HSE06 on r2SCAN geometries gives an O atom (bonded to 2 Ga and 1 Zn; 3.18 Å from the defect) at an O vacancy holding one H (charge +1; as H on metal; the missing O was bonded to 2 In and 1 Ga; nearest metals In at 2.1 Å, In at 2.1 Å, Ga at 2.8 Å, Zn at 3.7 Å and Ga at 3.9 Å) in amorphous In-Ga-Zn oxide (In:Ga:Zn = 2:1:1) (remark: such values missed their lab check; a learned potential made the glass; includes a lasting rearrangement of the glass) a C_Q(¹⁷O) of 4.46 MHz.
HSE06 on r2SCAN geometries predicts that an O atom (bonded to 4 In; to 3 In without the defect; 2.85 Å from the defect) at an O vacancy holding two H (charge 0; as two H on metals; the missing O was bonded to 3 In and 1 Zn; nearest metals In at 2.1 Å, In at 2.2 Å, Zn at 2.3 Å, In at 3.1 Å and In at 3.2 Å) in amorphous In-Ga-Zn oxide (In:Ga:Zn = 10:1:1) (remark: such values missed their lab check; a learned potential made the glass; the sign means little, as η is near 1) has a C_Q(¹⁷O) of 2.21 MHz.
LAK on r2SCAN geometries predicts that an O atom (bonded to 3 Ga at 1.85 to 2.09 Å) in amorphous Ga2O3 (defect-free, quenched sample 1) (remark: such values missed their lab check; a learned potential made the glass) has a C_Q(¹⁷O) of 4.71 MHz.
HSE06 on r2SCAN geometries gives an O atom (bonded to 3 In; 2.00 Å from the defect) at an O vacancy (charge +2; the missing O was bonded to 4 In; nearest metals In at 2.2 Å, In at 2.4 Å, In at 2.4 Å, In at 2.7 Å and In at 4.0 Å) in non-crystalline In$_2$O$_3$ (remark: such values missed their lab check; a learned potential made the glass) a C_Q(¹⁷O) of 4.29 MHz.